N in a subsurface interstitial site of stepped Ru(10$\bar{1}$5), 10 N* per cell, areal density 9.9 nm⁻², weakest-binding one moved to its minimum-energy site 2.15–4.3 Å under the surface, other N* staying adsorbed by BEEF-vdW on rescaled rev-vdW-DF2 geometries (remark: the same calculation in rev-vdW-DF2 missed its lab check on pure metals; reference state: metastable, as a structure with two adatoms bonded lies lower) -> ΔE relative to on-surface N 1.05 eV
subsurface interstitial N under the Al-terminated γ-TiAl(110) surface, indices of the four-atom cell, the most weakly bound atom of an adsorbed layer of 4.4 N atoms/nm² (3 per cell), with the others left on the surface, most stable site up to 2.15 Å deep by r²SCAN+rVV10 on rescaled rev-vdW-DF2 geometries (remark: the same calculation in rev-vdW-DF2 missed its lab check on pure metals; the slab may have a lower magnetic state) -> ΔE relative to on-surface N -1.04 eV
subsurface interstitial N under the Si-terminated NiSi2(111) surface, the most weakly bound atom of an adsorbed layer of 5.9 N atoms/nm² (3 per cell), with the others left on the surface, most stable site 2.58 to 5.16 Å deep by RPBE on rescaled rev-vdW-DF2 geometries (remark: the same calculation in rev-vdW-DF2 missed its lab check on pure metals; the layer reconstructs the surface, and other reconstructions may be lower; a whole plane shifted sideways, so it may depend on the slab's size) -> ΔE relative to on-surface N 1.34 eV
MnP-type RhSi(011), Si termination, with N in a subsurface interstitial site, axes b < a < c, weakest-bound atom of a 5.1 N atoms/nm² adlayer (4 per cell), rest left on the surface, most stable site 2.15–4.3 Å below the surface by BEEF-vdW on rescaled rev-vdW-DF2 geometries (remark: the same calculation in rev-vdW-DF2 missed its lab check on pure metals; reference state: metastable, as a structure with another adatom moved lies lower) -> ΔE relative to on-surface N 0.87 eV
N at a subsurface interstitial site of Si-terminated IrSi(011), lattice axes b < a < c, N coverage 5.1 nm⁻² (4 atoms per cell), most weakly bound adatom in its most stable site up to 2.15 Å deep, other adatoms remaining on the surface by RPBE on rescaled rev-vdW-DF2 geometries (remark: the same calculation in rev-vdW-DF2 missed its lab check on pure metals; the layer reconstructs the surface, and other reconstructions may be lower; a whole plane shifted sideways, so it may depend on the slab's size; metastable, as a structure with another adatom moved lies lower; reference state: metastable, as a structure with two adatoms bonded lies lower) -> ΔE relative to on-surface N 1.13 eV
N in a subsurface interstitial site of stepped Rh(211), 4 N* per cell, areal density 5.6 nm⁻², weakest-binding one moved to its minimum-energy site 2.15–4.3 Å under the surface, other N* staying adsorbed by r²SCAN+rVV10 on rescaled rev-vdW-DF2 geometries (remark: the same calculation in rev-vdW-DF2 missed its lab check on pure metals; the slab may have a lower magnetic state; reference state: metastable, as a structure with two adatoms bonded lies lower) -> ΔE relative to on-surface N 1.72 eV
subsurface interstitial N under the Cu(100) surface, the most weakly bound atom of an adsorbed layer of 5.1 N atoms/nm² (3 per cell), with the others left on the surface, most stable site 2.15 to 4.3 Å deep by r²SCAN+rVV10 on rescaled rev-vdW-DF2 geometries (remark: the same calculation in rev-vdW-DF2 missed its lab check on pure metals; reference state: metastable, as a structure with two adatoms bonded lies lower) -> ΔE relative to on-surface N 1.19 eV
subsurface interstitial N under the Ni/Si-terminated NiSi(010) surface, axes b < a < c, the most weakly bound atom of an adsorbed layer of 10.4 N atoms/nm² (6 per cell), with the others left on the surface, most stable site 2.15 to 4.3 Å deep by RPBE on rescaled rev-vdW-DF2 geometries (remark: the same calculation in rev-vdW-DF2 missed its lab check on pure metals) -> ΔE relative to on-surface N 1.65 eV
N at a subsurface interstitial site of Si-terminated PtSi(011), axes b < a < c, 1.3 N atoms/nm², most stable site up to 2.37 Å deep by rev-vdW-DF2 (remark: this method missed its lab check on pure metals; a whole plane shifted sideways, so it may depend on the slab's size; reference state: metastable, as a structure with a displaced host atom lies lower) -> ΔE relative to on-surface N -0.18 eV
N at a subsurface interstitial site of Si-terminated ZrSi$_2$(021), axes c < a < b, the most weakly bound atom of an adsorbed layer of 9.8 N atoms/nm² (6 per cell), with the others left on the surface, most stable site up to 2.58 Å deep by rev-vdW-DF2 (remark: this method missed its lab check on pure metals; the layer reconstructs the surface, and other reconstructions may be lower; metastable, as a structure with one of the layer's atoms under the surface lies lower) -> ΔE relative to on-surface N 0.10 eV